formula  space group  measured  functional  result
K2YNb5O15  P4/mbm  -  r2SCAN shifted to the HSE06 gap  refractive index at 589 nm (across c) 2.28; refractive index at 589 nm (along c) 2.31
AuV₂O₆  No. 72  -  r2SCAN+U shifted to the HSE06 gap  refractive index at 589 nm (along a) 2.39; refractive index at 589 nm (along b) 2.66; refractive index at 589 nm (along c) 0.80
Pd2PoO4  I41/a  -  r2SCAN shifted to the HSE06 gap + spin-orbit coupling  refractive index at 589 nm (across c) 3.65; refractive index at 589 nm (along c) 3.55
Li2Te2O5  P21/c  -  r2SCAN+rVV10 shifted to the HSE06 gap  refractive index at 589 nm (nearly perpendicular to the bc plane) 1.94; refractive index at 589 nm (along b) 2.01; refractive index at 589 nm (at 3° from c) 2.15
MgCN₂  No. 62  -  r2SCAN shifted to the HSE06 gap  refractive index at 589 nm (along a) 1.88; refractive index at 589 nm (along b) 1.65; refractive index at 589 nm (along c) 2.21
AuGeP  No. 160  -  r2SCAN shifted to the HSE06 gap  refractive index at 589 nm (across c) 3.95; refractive index at 589 nm (along c) 4.04
NaSbSe2  C2/c  -  r2SCAN+rVV10 shifted to the HSE06 gap  refractive index at 589 nm (at 12° from a) 3.53; refractive index at 589 nm (along b) 3.54; refractive index at 589 nm (at 22° from c) 4.07
Ba3Sr4Sn4  Immm  -  r2SCAN shifted to the HSE06 gap  refractive index at 589 nm (along a) 3.77; refractive index at 589 nm (along b) 5.09; refractive index at 589 nm (along c) 4.60
TbCl₂F  No. 15  -  r2SCAN shifted to the HSE06 gap  refractive index at 589 nm (along b) 1.80; refractive index at 589 nm (at 9° from c) 1.82; refractive index at 589 nm (nearly perpendicular to the bc plane) 1.87
NaTaOCl₄  No. 5  -  r2SCAN+rVV10 shifted to the HSE06 gap  refractive index at 589 nm (along b) 1.99; refractive index at 589 nm (nearly perpendicular to the bc plane) 2.00; refractive index at 589 nm (at 6° from c) 2.06
LiCd₂AlTe₄  No. 82  -  r2SCAN+rVV10 shifted to the HSE06 gap  refractive index at 589 nm (across c) 2.81; refractive index at 589 nm (along c) 2.78
xieite (FeCr₂O₄)  -  FeCr2O4 (chromite, Fd-3m): refractive index = 2.07 (at 589 nm)  r2SCAN+U shifted to the HSE06 gap  refractive index at 589 nm (along a) 2.39; refractive index at 589 nm (along b) 2.43; refractive index at 589 nm (along c) 2.35
beta-Zn₃(BO₃)(PO₄)  -  -  r2SCAN shifted to the HSE06 gap  refractive index at 589 nm (across c) 1.72; refractive index at 589 nm (along c) 1.70
Ba₆PtO₅  No. 12  -  r2SCAN shifted to the HSE06 gap  refractive index at 589 nm (along b) 2.39; refractive index at 589 nm (at 31° from a) 2.40; refractive index at 589 nm (at 11° from c) 2.42
K₃Au₃As₂  No. 166  -  r2SCAN+rVV10 shifted to the HSE06 gap  refractive index at 589 nm (across c) 4.34; refractive index at 589 nm (along c) 3.36
Tl₃Y₂ScS₆  No. 12  -  r2SCAN+rVV10 shifted to the HSE06 gap  refractive index at 589 nm (along a) 2.80; refractive index at 589 nm (along b) 2.80; refractive index at 589 nm (perpendicular to the ab plane) 2.94
Ag₂NiGaF₇  No. 74  -  r2SCAN+U shifted to the HSE06 gap  refractive index at 589 nm (along a) 1.60; refractive index at 589 nm (along b) 1.59; refractive index at 589 nm (along c) 1.59
AgVO₂(SeO₃)  No. 57  -  r2SCAN shifted to the HSE06 gap  refractive index at 589 nm (along a) 2.19; refractive index at 589 nm (along b) 2.40; refractive index at 589 nm (along c) 2.78
CuCd2GaTe4  I-42m  -  r2SCAN+rVV10 shifted to the HSE06 gap  refractive index at 589 nm (across c) 3.50; refractive index at 589 nm (along c) 3.39
Pb(PF₆)F  No. 2  -  r2SCAN shifted to the HSE06 gap + spin-orbit coupling  refractive index at 589 nm (at 23° from b) 1.59; refractive index at 589 nm (at 49° from c) 1.62; refractive index at 589 nm (at 17° from a) 1.64
AgPN₂  No. 122  -  r2SCAN shifted to the HSE06 gap  refractive index at 589 nm (across c) 2.32; refractive index at 589 nm (along c) 2.27
NaMnIn2Cl5  Cmc21  -  r2SCAN+U+rVV10 shifted to the HSE06 gap  refractive index at 589 nm (along a) 2.14; refractive index at 589 nm (along b) 2.11; refractive index at 589 nm (along c) 2.09
Ca3Ti5O12  C2/c  -  r2SCAN+U shifted to the HSE06 gap  refractive index at 589 nm (at 55° from a) 2.13; refractive index at 589 nm (at 20° from c) 2.17; refractive index at 589 nm (along b) 2.17
K₂BiPuS₄  No. 10  -  r2SCAN+rVV10 shifted to the HSE06 gap  refractive index at 589 nm (perpendicular to the ab plane) 2.28; refractive index at 589 nm (along a) 2.50; refractive index at 589 nm (along b) 2.54
RuOF₂  No. 29  -  r2SCAN+rVV10 shifted to the HSE06 gap  refractive index at 589 nm (along a) 3.14; refractive index at 589 nm (along b) 3.07; refractive index at 589 nm (along c) 3.34
C48H26S2  C2  -  r2SCAN+rVV10 shifted to the HSE06 gap  refractive index at 589 nm (at 13° from c) 1.92; refractive index at 589 nm (along b) 2.05; refractive index at 589 nm (at 25° from a) 2.88
Tm2CrS4  Pca21  -  r2SCAN shifted to the HSE06 gap  refractive index at 589 nm (along a) 3.41; refractive index at 589 nm (along b) 1.80; refractive index at 589 nm (along c) 2.67
K₂Mg₂InCl₇  No. 139  -  r2SCAN+rVV10 shifted to the HSE06 gap  refractive index at 589 nm (across c) 1.80; refractive index at 589 nm (along c) 1.79
C20H17ClN2O4  P1  -  r2SCAN+rVV10 shifted to the HSE06 gap  refractive index at 589 nm (at 52° from a) 1.69; refractive index at 589 nm (at 32° from b) 1.90; refractive index at 589 nm (at 40° from a) 2.00
NaBaY(BO3)2  R-3  -  r2SCAN shifted to the HSE06 gap  refractive index at 589 nm (across c) 1.74; refractive index at 589 nm (along c) 1.69
Ca2LuTaO6  P21/c  -  r2SCAN shifted to the HSE06 gap  refractive index at 589 nm (at 50° from c) 1.99; refractive index at 589 nm (along b) 2.01; refractive index at 589 nm (at 15° from a) 2.01
YCrTaO₆  No. 163  -  r2SCAN+U shifted to the HSE06 gap  refractive index at 589 nm (across c) 2.31; refractive index at 589 nm (along c) 2.20